First-principles data

normal Ge–Ge bond carrying an added F atom close to the Ge(001)/GeO$_2$ interface, 1.1 Å into the Ge from interface 1 by r²SCAN (remark: one site in one model; the same calculation in HSE06 missed its lab check) → +1/-1 CTL with respect to the VBM of Ge 0.08 eV